First-principles data

Formula & Symmetry & Case & Method & Remark & Surface energy per unit area [J/m2] \\
\hline
Hg2SeTe & Pmn21 & (100) surface, 4.5 Å film & r²SCAN & - & 0.12 \\
orthorhombic Sc₂InN₃ & Pmmn & (010) face, slab thickness = 4.5 Å & MACE-MPA-0+D3(BJ) (machine-learned potential) & - & 1.39 \\
trigonal KLi₂AcBi₂ & P-3m1 & (11-20) face, slab thickness = 4.9 Å & r2SCAN+SOC & doubtful: it includes the strain energy of another functional's geometry & 0.50 \\
tetragonal ScZrRuAg & P4mm & (110) face, slab thickness = 4.5 Å & r²SCAN & - & 1.40 \\
cubic WRu₁₂ & Im-3 & (001) face, slab thickness = 3.6 Å & PET-OMat-S (machine-learned potential) & - & 2.61 \\
tetragonal Al₃B₂As₅ & I-4m2 & (100) face, slab thickness = 5.6 Å & LDA & doubtful: it includes the strain energy of another functional's geometry & 1.05 \\
cubic LaOH & F-43m & (110) face, slab thickness = 9.9 Å & r²SCAN & - & 0.82 \\
tetragonal BaAgBi & P4/nmm & (100) face, slab thickness = 12.4 Å & r2SCAN+D3(BJ)-ATM & - & 0.68 \\
triclinic InSb₂Se & P-1 & (010) face, slab thickness = 13.9 Å & PBEsol & - & 0.06 \\
tetragonal V₂RhPd₂ & I4/mmm & (110) face, slab thickness = 5.7 Å & r2SCAN+SOC & doubtful: it includes the strain energy of another functional's geometry & 2.39 \\
rhombohedral TiNbC & R3m & (11-20) face, slab thickness = 4.6 Å & HSE06 & doubtful: it includes the strain energy of another functional's geometry & 3.14 \\
orthorhombic Hf₂BN & Cmcm & (100) face, slab thickness = 8.3 Å & r²SCAN & - & 2.82 \\